Computed values

Crystal	Symmetry	Theory	Remark	Result
MoZn3In8Sn4Sb15Se	Cm, no. 8	r2SCAN+rVV10	the magnetic order is undecided	net magnetic moment 0.1 μB per atom
ScHfCuAl3	R-3m, no. 166	r2SCAN, from the Fermi surface	-	mean plasma frequency 3.49 eV
Y5Th2Ir6 (001)	I4/mmm, no. 139	r²SCAN	-	surface energy 0.8 J/m²
MgSi4As18	Pbam, no. 55	HSE	-	theoretical band gap 0.0 eV
RbK2TmV2O8	P-3m1, no. 164	GGA-PBEsol	-	PBEsol gap of the bands other than f, at the valence in the Hubbard-I limit 3.4 eV
Cs8TaNbAs2S6	P1, no. 1	HSE06+D3	-	formation energy -1.2 eV per atom
ordered W0.25Mo0.75	Fm-3m, no. 225	r²SCAN	-	share of the equilibrium shape on {100} 0.0 %
W2Ni3Si	R-3m, no. 166	r²SCAN	-	net magnetic moment 0.2 μB per atom